DFT results

Crystal & Symmetry & Case & Functional & Remark & Density of states within about 0.4 eV of the Fermi level [states/eV per atom] \\
\hline
Pt3Pd4Au & C2/m & neutral Pd-on-Au antisite, 32-atom cell & r²SCAN+SOC & - & 1.368 \\
tetragonal Rh5TiAs & P4/mmm & Pd substituting for Rh (11-fold site), 1 of 20 replaced & DFT-PBEsol & doubtful: the average over energy may be far from the value at the Fermi level itself, and can even change the other way & 0.782 \\
tetragonal AlTi3 & I4/mmm & neutral B interstitial, supercell of 36 atoms & HISS & - & 0.585 \\
trigonal Sn4NbS8Se2 & P-3m1 & - & r²SCAN+D3(BJ) & - & 0.168 \\
TiAl3-type Pd3Ta & - & Ir substituting for Ta, 1 of 9 replaced & DFT-PBEsol & - & 0.461 \\
cubic V3Zr3C & Fd-3m & - & r²SCAN+D3(BJ) & - & 1.223 \\
η-Sn4Au & Ccce & - & vdW-DF3-opt2 & - & 0.432 \\
triclinic Pt5LaSb & P-1 & - & optPBE-vdW & - & 0.544 \\